Calculated properties

Calculations on a Zn atom (bonded to 4 O at 1.97 to 2.09 Å) in amorphous InGaZnO_x (In/Ga/Zn molar ratio 1/1/2) (defect-free, melt-quenched sample 2) with HSE06 on r2SCAN geometries (remark: such values missed their lab check; a learned potential made the glass) yield a ⁶⁷Zn quadrupole coupling C_Q (eQV_zz/h) of -21.3 MHz.
Calculations on a Zn atom (bonded to 4 O at 1.93 to 2.01 Å) in amorphous InGaZnO4 of low density (5.24 g/cm³) (defect-free, quenched sample 8) with r2SCAN (remark: such values missed their lab check; a learned potential made the glass) yield a ⁶⁷Zn quadrupole coupling C_Q (eQV_zz/h) of -20.7 MHz and an asymmetry parameter η of the electric field gradient tensor of 0.46.
With LAK on r2SCAN geometries, we obtain for a Zn atom (bonded to 4 O; 3.71 Å from the defect) at an O vacancy holding one H (charge -1; as H on metal; the missing O was bonded to 2 In and 2 Zn; nearest metals Zn at 1.8 Å, In at 2.0 Å, In at 2.3 Å, Zn at 2.4 Å and Zn at 3.3 Å) in amorphous In-Zn oxide (In:Zn = 1:3) (remark: such values missed their lab check; a learned potential made the glass; it may ionize in a larger cell; metals trap two of the electrons, and in HSE06 such forms are almost never as stable as charge +1; the sign means little, as η is near 1) a ⁶⁷Zn quadrupole coupling C_Q (eQV_zz/h) of -28.3 MHz.
With r2SCAN, we obtain for a Zn atom (bonded to 5 O at 1.98 to 2.17 Å) in amorphous In-Ga-Zn oxide (In:Ga:Zn = 5:1:3) (defect-free, quenched sample 2) (remark: such values missed their lab check; a learned potential made the glass) a ⁶⁷Zn quadrupole coupling C_Q (eQV_zz/h) of 19.0 MHz and an asymmetry parameter η of the electric field gradient tensor of 0.56.
Calculations on a Zn atom (bonded to 4 O; to 5 O without the defect; 2.28 Å from the defect) at an O vacancy (charge 0; the missing O was bonded to 3 In and 2 Zn; nearest metals In at 1.5 Å, Zn at 2.2 Å, Zn at 2.3 Å, In at 2.6 Å and In at 2.6 Å) in amorphous indium zinc oxide with an atomic In:Zn ratio of 1:5 with LAK on r2SCAN geometries (remark: such values missed their lab check; a learned potential made the glass) yield a ⁶⁷Zn quadrupole coupling C_Q (eQV_zz/h) of 13.4 MHz.
Calculations on a Zn atom (bonded to 4 O; 2.61 Å from the defect) at interstitial H (charge -1; as H on metal; nearest metals Ga at 1.6 Å, Zn at 2.6 Å, Zn at 2.9 Å, Zn at 3.0 Å and Zn at 3.0 Å) in amorphous InGaZnO_x (In/Ga/Zn molar ratio 1/1/4) with r2SCAN (remark: such values missed their lab check; a learned potential made the glass; usually not the lowest form at this charge) yield a ⁶⁷Zn quadrupole coupling C_Q (eQV_zz/h) of -23.4 MHz and an asymmetry parameter η of the electric field gradient tensor of 0.33.
With r2SCAN with semicore states, we obtain for a Zn atom (bonded to 4 O at 1.91 to 2.08 Å) in amorphous Ga-Zn oxide (Ga:Zn = 1:1) (defect-free, quenched sample 1) (remark: such values missed their lab check; a learned potential made the glass) a ⁶⁷Zn quadrupole coupling C_Q (eQV_zz/h) of -26.1 MHz.
With HSE06 on r2SCAN geometries, we obtain for a Zn atom (bonded to 4 O; 3.85 Å from the defect) at an O vacancy (charge 0; the missing O was bonded to 1 Ga and 2 Zn; nearest metals Ga at 1.6 Å, Zn at 1.6 Å, Zn at 1.7 Å, Zn at 3.2 Å and Ga at 3.3 Å) in amorphous Ga-Zn oxide (Ga:Zn = 1:5) (remark: such values missed their lab check; a learned potential made the glass) a ⁶⁷Zn quadrupole coupling C_Q (eQV_zz/h) of -18.2 MHz.
With LAK on r2SCAN geometries, we obtain for a Zn atom (bonded to 4 O; 3.08 Å from the defect) at an O vacancy holding one H (charge -1; as H on metal; the missing O was bonded to 1 In, 1 Ga and 1 Zn; nearest metals Ga at 1.4 Å, In at 1.8 Å, Zn at 2.2 Å, In at 3.2 Å and Zn at 3.3 Å) in amorphous InGaZnO_x (In/Ga/Zn molar ratio 4/2/3) (remark: such values missed their lab check; a learned potential made the glass; it may ionize in a larger cell; metals trap two of the electrons, and in HSE06 such forms are almost never as stable as charge +1; the sign means little, as η is near 1) a ⁶⁷Zn quadrupole coupling C_Q (eQV_zz/h) of 29.3 MHz.
With HSE06 on r2SCAN geometries, we obtain for a Zn atom (bonded to 4 O at 1.88 to 2.07 Å) in amorphous InGaZnO_x (In/Ga/Zn molar ratio 1/3/2) (defect-free, melt-quenched sample 5) (remark: such values missed their lab check; a learned potential made the glass; the sign means little, as η is near 1) a ⁶⁷Zn quadrupole coupling C_Q (eQV_zz/h) of -33.3 MHz.
With r2SCAN, we obtain for a Zn atom (neighbours O at 1.93, 1.97 and 2.20 Å; H at 1.59 Å; nearest metal Zn at 2.78 Å; 1.59 Å from the defect) at an O vacancy holding one H (charge -1; as H on metal; the missing O was bonded to 2 In and 1 Zn; nearest metals In at 1.6 Å, In at 1.8 Å, Zn at 2.3 Å, In at 3.2 Å and In at 3.3 Å) in amorphous indium zinc oxide with an atomic In:Zn ratio of 1:1 (remark: such values missed their lab check; a learned potential made the glass; the structure isn't a minimum in HSE06; it may ionize in a larger cell; metals trap two of the electrons, and in HSE06 such forms are almost never as stable as charge +1) a ⁶⁷Zn quadrupole coupling C_Q (eQV_zz/h) of 33.4 MHz and an asymmetry parameter η of the electric field gradient tensor of 0.48.
Calculations on a Zn atom (bonded to 4 O at 1.92 to 2.06 Å) in amorphous InGaZnO_x (In/Ga/Zn molar ratio 2/1/2) (defect-free, melt-quenched sample 4) with r2SCAN with semicore states (remark: such values missed their lab check; a learned potential made the glass; the sign means little, as η is near 1) yield a ⁶⁷Zn quadrupole coupling C_Q (eQV_zz/h) of -12.2 MHz.
Calculations on a Zn atom (bonded to 4 O; 3.95 Å from the defect) at an O vacancy holding one H (charge +1; as H on metal; the missing O was bonded to 3 In and 1 Zn; nearest metals Zn at 2.2 Å, In at 2.2 Å, In at 2.3 Å, In at 2.3 Å and Zn at 3.4 Å) in amorphous In-Zn oxide (In:Zn = 2:1) with LAK on r2SCAN geometries (remark: such values missed their lab check; a learned potential made the glass) yield a ⁶⁷Zn quadrupole coupling C_Q (eQV_zz/h) of -13.5 MHz.
With r2SCAN with semicore states, we obtain for a Zn atom (bonded to 4 O at 1.85 to 2.13 Å) in amorphous InGaZnO_x (In/Ga/Zn molar ratio 1/3/6) (defect-free, melt-quenched sample 3) (remark: such values missed their lab check; a learned potential made the glass; the sign means little, as η is near 1) a ⁶⁷Zn quadrupole coupling C_Q (eQV_zz/h) of 31.5 MHz.
With r2SCAN, we obtain for a Zn atom (bonded to 4 O; 3.24 Å from the defect) at an O vacancy holding one H (charge +1; as H on metal; the missing O was bonded to 1 In, 1 Ga and 1 Zn; nearest metals Ga at 1.8 Å, In at 2.0 Å, Zn at 2.8 Å, In at 3.4 Å and Zn at 3.7 Å) in amorphous InGaZnO_x (In/Ga/Zn molar ratio 5/1/6) (remark: such values missed their lab check; a learned potential made the glass) a ⁶⁷Zn quadrupole coupling C_Q (eQV_zz/h) of -17.2 MHz and an asymmetry parameter η of the electric field gradient tensor of 0.65.
Calculations on a Zn atom (bonded to 4 O at 1.96 to 2.12 Å) in amorphous gallium zinc oxide with an atomic Ga:Zn ratio of 1:2 (defect-free, melt-quenched sample 1) with r2SCAN with semicore states (remark: such values missed their lab check; a learned potential made the glass) yield a ⁶⁷Zn quadrupole coupling C_Q (eQV_zz/h) of 5.3 MHz.